crystal, system, theory, remark, ΔE_overall per atom removed [eV]
GaF3(01-12) surface with one added formula unit of GaF3, "reaction Ga* + 3 F* + 3 CH3OH(g) → Ga(OCH3)3(g) + 3 HF(g) at the added Ga atom (originally bonded to 6 F), cell area 2.01 nm²", r2SCAN+rVV10, this method missed its lab check on which materials etch, 3.81